Simulation summary

* the reaction TaH(CH3)3Cl* + H* → Ta(CH3)3Cl* + H2* on Al-terminated Al3Ta(110): RPBE//rev-vdW-DF2 (remark: the saddle is only one stage's, and another may be higher; DFT didn't follow the whole path) activation energy relative to the separately adsorbed reactants 0.82 eV
* clean Ge(001)-(2×1) apart from the reaction site, reaction SiH2Cl* → SiH2* + Cl* (decomposition of an adsorbed fragment; the group's Cl moves to a surface Ge atom that is three or more bonds from its site, and its Si atom bonds to a surface Ge atom that is two bonds from its site) at the two atoms of one dimer (Ge-SiH2Cl and Sn-Cl), 2.56 nm² cell: transition-state theory on r2SCAN+rVV10 (remark: this method missed its lab check on barriers; a higher saddle may lie on the way; a lower path may exist; a state with two lone dangling bonds may have a lower, spin-polarized form; other bonds change too) log k (base 10, s⁻¹), 300 °C 1.7, log k (base 10, s⁻¹), 400 °C 3.2, log k (base 10, s⁻¹), 500 °C 4.4